{"formula": "clean copper (110) surface", "case": "reaction Ru(tmm)(CO)3 → Ru(CO)3* + tmm* (Ru(tmm)(CO)3 = tricarbonyl(trimethylenemethane)ruthenium), 1.08 nm² cell", "xc": "RPBE//r²SCAN+rVV10", "remark": "r2SCAN+rVV10 missed its lab check on barriers; a higher saddle may lie on the way; crowded by its periodic images", "transition-state energy referenced to the reactants at infinite separation [eV]": 0.23}
{"formula": "bare TiN(100)", "case": "reaction [C3H7O]* + Ru(tmm)(CO)3 → [C3H7O]Ru(tmm)(CO)2* + CO (Ru(tmm)(CO)3 = tricarbonyl(trimethylenemethane)ruthenium) at a full inhibitor layer of isopropanol (bound by iPrOH → C3H7O* + ½ H2; 5.0 per nm²), less one molecule per cell,, 1.78 nm² cell", "xc": "rev-vdW-DF2//r²SCAN+rVV10", "remark": "not checked against measurements; from a constrained structure, not a true saddle; its electronic state is in doubt; other bonds change too", "activation barrier relative to the adsorbed state [eV]": 3.82}
{"formula": "clean ruthenium (0001) surface", "case": "reaction C8H20NSi* → CH2* + C7H18NSi* at a full inhibitor layer of butyl(dimethylamino)dimethylsilane (bound by SiMe2(nBu)(NMe2) → SiC8H20N* + ½ H2; 1.9 per nm²), 1.57 nm² cell", "xc": "r²SCAN+rVV10", "atoms-in-molecules (AIM) charge of the reacting Si atom at the transition state [e]": 2.71, "atoms-in-molecules (AIM) charge of the reacting C atom at the transition state [e]": -0.96, "atoms-in-molecules (AIM) charge of the reacting N atom at the transition state [e]": -1.40}
{"formula": "monoclinic HfO2(-111) chlorinated to 2.3 Cl/nm² at terminal sites and 6.9 Cl/nm² at bridging sites", "case": "MoO2Cl2 adsorbed, 1.31 nm² cell, gas at 10 Pa", "xc": "transition-state theory on HSE06-D3(BJ)//r²SCAN+rVV10", "remark": "not checked against measurements; includes the strain of a crowded layer", "base-10 logarithm of the equilibrium fractional coverage of the intact adsorbate at 250 °C, without reactions": -7.0}